Simulation summary

According to vdW-DF-cx, monoclinic HfO4V(100) surface (C2/m, No. 12) (thickness t = 12.1 Å) has a largest local magnetic moment (spin contribution) of 0.931 μ_B. At the GFN1-xTB (tight binding) level, TiW2NbSe8 (P-6m2) (remark: doubtful: it relaxed to a cell whose proportions differ from the given one's by over 8%) shows a DOS near EF (about ±0.4 eV) of 0.549 states/eV per atom. At the GGA-PBEsol level, tetragonal P3Y2Zr (I4/mmm, No. 139) (remark: doubtful: the average over energy may be far from the value at the Fermi level itself, and can even change the other way) shows a DOS near EF (about ±0.4 eV) of 0.281 states/eV per atom. At the HSE06 level, orthorhombic Ga2In3PSb4(100) surface (Imm2, No. 44) (thickness t = 8.8 Å) shows a calculated Eg^dir of 1.069 eV. At the rVV10 level, CoSe (R-3m) shows a formation energy of -0.1 eV atom⁻¹. Measurements on CoSe (P63/mmc) find a formation enthalpy of -14.6 kcal/mol (298 K). According to PET-OMAD-S+D3(BJ) (machine-learned potential), a 2D slab of 2H-tungsten(IV) sulfide (number of layers: 2) has an energy of cleavage of 0.9 J m-2. According to GGA-PBEsol, tetragonal N2YZr(110) surface (P4/mmm, No. 123) (thickness t = 7.0 Å) has a surface energy per unit area of 1.3 J m-2. At the HSE06 level, monoclinic Al3As2P(100) surface (C2, No. 5) (thickness t = 11.9 Å) shows a calculated Eg^dir of 1.731 eV. According to MS1, the (100) surface of CdHg2S3 (Cmc21) (12.4 Å film) has a valence band maximum below the vacuum level of 5.3 eV. At the GGA-PBEsol level, Sb substituting for Sc in ScZrN2 (P4/mmm) (1 in 8) shows a substitutional energy of 7.1 eV. According to HSE12s+SOC, orthorhombic Al5LaNi2(010) surface (Immm, No. 71) (thickness t = 14.0 Å) has a DOS near EF (about ±0.2 eV) of 0.356 states/eV per atom. At the HSE06 level, the (11-20) surface of CuInO3 (R3m) (8.5 Å film) (remark: doubtful: the cells may differ in a second way, such as a distortion that only some of them made, so their differences needn't come from the stated change) shows a calculated Eg^dir of 1.587 eV. At the HSE06 level, the neutral Ge vacancy (site 1 of 3) in tetragonal CuGe4Pt3Y2 (P-4m2, No. 115) (vs. pure elements, 30 atoms/cell) (remark: doubtful: it includes the strain energy of another functional's geometry) shows a ΔEf of 1.0 eV. According to GGA-PBEsol, neutral As on the Ga site (next to 2 As and 2 P) in orthorhombic As2Ga4NP (Amm2, No. 38) (calculated in a cell of 32 atoms) has a DOS near EF (about ±0.4 eV) of 0.087 states/eV per atom. At the GGA-PBEsol level, orthorhombic Ca3In3Sn2 (Cmcm, No. 63) shows a formation energy of -0.5 eV atom⁻¹. At the HSE06 level, orthorhombic AsBa2BiCd (Cmc2_1, No. 36) shows a calculated band gap Eg of 0.4 eV. At the r²SCAN+D4+SOC level, tetragonal BaFMgP(100) surface (P4/nmm, No. 129) (thickness t = 8.6 Å) shows an electron affinity of 2.1 eV. According to OFR2, the neutral Y vacancy in trigonal Al2InN4Y (P3m1, No. 156) ((0001) biaxial strain ε = +3% (indexed on the ordered crystal's axes), 32 atoms per cell, elemental reference states) (remark: doubtful: it includes the strain energy of another functional's geometry) has a ΔEf of 9.1 eV. At the vdW-DF-C09 level, Y substituting for Zr in PbZrO3 (Imma) (1 in 6) shows a calculated largest eigenvalue gap in the neighborhood of the Fermi level of 1.960 eV and a calculated HOMO-LUMO energy gap ΔEHL of 0.000 eV. According to r²SCAN, a Mn-for-Se substitution (3-fold site) in monoclinic Bi2O10Se3 (C2/c, No. 15) (1 in every 6 substituted) has a substitutional energy of -2.3 eV. According to N12, a Pb-for-Sb substitution in tetragonal InSbTe2 (P4/mmm, No. 123) (1 in every 8 substituted) has a calculated HOMO-LUMO energy gap ΔEHL of 0.000 eV. According to GGA-PBEsol, monoclinic C2Hf4N3Nb(010) surface (Cm, No. 8) (thickness t = 9.0 Å) has a DOS near EF (about ±0.2 eV) of 0.324 states/eV per atom. At the r²SCAN level, orthorhombic Ir2Ta(010) surface (Cmmm, No. 65) (thickness t = 12.0 Å) shows a work function of 5.1 eV. According to r²SCAN+rVV10, rhombohedral LaRhSn2 (R-3m, No. 166) has a DOS near EF (about ±0.4 eV) of 0.489 states/eV per atom.